Computed values

Within rev-vdW-DF2, an adlayer of TiCp on Si/Ti-terminated C54-TiSi2(131) (axes a < b < c) (1.11 nm² cell) (remark: not checked against measurements) is found to have an average formation energy per adsorbate at a coverage of 0.9 nm⁻², relative to bulk Ti and gas-phase CH4 and H2 of 3.44 eV, an average formation energy per adsorbate at a coverage of 1.8 nm⁻², relative to bulk Ti and gas-phase CH4 and H2 of 3.40 eV, an average formation energy per adsorbate at a coverage of 2.7 nm⁻², relative to bulk Ti and gas-phase CH4 and H2 of 3.35 eV, an average formation energy per adsorbate at a coverage of 3.6 nm⁻², relative to bulk Ti and gas-phase CH4 and H2 of 3.64 eV and an average formation energy per adsorbate at a coverage of 4.5 nm⁻², relative to bulk Ti and gas-phase CH4 and H2 of 4.07 eV. Within r²SCAN+rVV10//rev-vdW-DF2, surface-bound N(CH3)2 on the (321) facet of molybdenum (1.11 nm² cell) is found to have an adlayer formation energy per adsorbate at 0.9 nm⁻², from CH4(g), NH3(g) and H2(g) of 0.10 eV, an adlayer formation energy per adsorbate at 1.8 nm⁻², from CH4(g), NH3(g) and H2(g) of 0.08 eV, an adlayer formation energy per adsorbate at 2.7 nm⁻², from CH4(g), NH3(g) and H2(g) of 0.06 eV, an adlayer formation energy per adsorbate at 3.6 nm⁻², from CH4(g), NH3(g) and H2(g) of 0.17 eV, an adlayer formation energy per adsorbate at 4.5 nm⁻², from CH4(g), NH3(g) and H2(g) of 0.40 eV and an adlayer formation energy per adsorbate at 5.4 nm⁻², from CH4(g), NH3(g) and H2(g) of 0.73 eV.